DFT results

Cu2As2O7 (C2/c) | r2SCAN meta-GGA | electron mass (along b): 1.6 m_e | electron mass (at 19° from the normal to the ab plane): 9.0 m_e
Gd3BiO3 (C2/m) | r2SCAN meta-GGA | electron mass (at 12° from c): 1.4 m_e | electron mass (along b): 4.0 m_e | electron mass (at 12° from the normal to the bc plane): 4.7 m_e